Computed values

compound & symmetry & functional & absorption cross section per particle volume (C_abs/V) for a small sphere immersed in water, 400 to 700 nm [μm²/μm³] & absorption cross section per particle volume (C_abs/V) for a small sphere immersed in water, 700 to 1350 nm [μm²/μm³] \\
\hline
CaPtIn & #189 & r2SCAN & 24 & 5.8 \\
Mg3Ag4Ga & #71 & r2SCAN & 13 & 2.6 \\
Ca2MgAsN & #123 & r2SCAN & 4.2 & 1.9 \\
ScPd2Bi & #225 & r2SCAN & 17 & 4.0 \\
AgZnIn2 & #38 & r2SCAN & 6.3 & 1.6 \\
CaRh3GaGe & #187 & r2SCAN & 23 & 4.4 \\
Ca2Pt4InGa3 & P-4m2 & r2SCAN & 26 & 4.7 \\
Ca5LaS6 & #12 & r2SCAN & 1.1 & 19 \\
LuIrSn & #189 & r2SCAN & 11 & 8.0 \\
V6RhCu & Pm-3 & r2SCAN & 11 & 2.6 \\
Sc4NiZn2Ga & #166 & r2SCAN & 15 & 8.9 \\
Hf3Zr2Pt3 & #193 & r2SCAN & 15 & 4.7 \\
ScRh4Sn2 & #166 & r2SCAN & 15 & 5.2 \\
Ni2IrGa & #123 & r2SCAN & 15 & 4.5 \\
Sr2MgRh4Sn3 & #115 & r2SCAN & 24 & 5.8 \\
Pt8As & I4/mmm & r2SCAN & 9.7 & 2.5 \\